DFT results

Nb3Al2C (niobium aluminum carbide) [No. 213], r2SCAN-optimized geometry | LAK | mean Fermi velocity vF 3.20 ×10⁵ m/s
[FeCl2(OH)(H2O)2] in aqueous solution, distorted trigonal bipyramidal, sextet | B3LYP-D4/C-PCM with no outer waters | shortest Fe–Cl bond length 2.263 Å | longest bonded Fe–Cl distance 2.290 Å | Fe–O(hydroxide) bond distance 1.848 Å | shortest Fe–Ow bond distance 2.089 Å | greatest iron–oxygen bond length to an aqua ligand 2.233 Å
hydrogenated amorphous silicon carbonitride (a-SiCN:H, 39 at.% H, Si36N22C28H54 cell), reaction Si-H + H2 → Si-H + H2 of one molecule with one Si-H bond, one 1.48 Å bond chosen for a low-energy saddle point, first coordination shell 1 H + 3 C around the attacked Si and 1 Si around the leaving H | r2SCAN+rVV10 (remark: the glass is a bond-switching model) | calculated band gap Eg at Γ of the pristine host (no molecule present) 4.08 eV | calculated supercell band gap at Γ with the unreacted molecule nearby 4.05 eV | calculated Γ-point electronic gap of the cell in the reaction's final state 4.08 eV
wurtzite Zn0.67Mg0.33O with 6.25% uncompensated vacancies on the oxygen sublattice, stress-free, one Zn32Mg16O45 SQS, most favourable unconstrained ferroelectric reversal path identified in a cell of 48 f.u. | GGA-PBEsol (remark: not checked against measurements) | polarization reversal barrier 52.2 meV per formula unit
RuAl(110)/B/RuAl(110) sandwich (CsCl-type RuAl, 7.9 B atoms per nm²), stacking from bottom to top, close-packed rows parallel | r²SCAN (remark: an idealized interface) | mean Bader charge of the interlayer's B atoms -0.36 e | nearest-neighbor B-Al distance (shortest) 2.17 Å | nearest-neighbor B-Ru distance (shortest) 2.01 Å
isolated neutral Li–Ge diatomic system, pair potential normalized to the Coulomb repulsion of the bare nuclei, lowest electronic state obtained | scalar-relativistic r2SCAN (remark: not checked against measurements) | interatomic screening function at 0.7 Å separation 0.0399 | interatomic screening function at 0.8 Å separation 0.0281 | interatomic screening function at 0.9 Å separation 0.0202 | interatomic screening function at 1 Å separation 0.0150 | interatomic screening function at 1.1 Å separation 0.0113 | interatomic screening function at 1.2 Å separation 0.00857
monoclinic ZrO2 [P21/c], Mg on Zr's site, charge -1, spin 1/2, about C1 symmetry, nucleus: Zr with 7 O at 2.05 to 2.25 Å, 2.25 Å from the atom with the most spin | r2SCAN on HSE06 geometries (remark: this charge is never the stable one) | quadrupolar coupling constant of ⁹¹Zr -27.9 MHz | integrated spin magnetization in the atom's Voronoi volume -0.014 electrons
formation of [WO(H2PO4)2(OH)2(H2O)] and H2O from [WO2(H2PO4)(OH)(H2O)2] and H3PO4 in aqueous solution, ligand, in any protonation state: phosphate | r2SCAN-D4/SMD//B3LYP-D4 with 12 explicit outer waters (remark: not checked against measurements, and ωB97M-V/SMD's mean absolute error on binding constants is 1.8 log units) | log10 equilibrium constant (25 °C) 0.2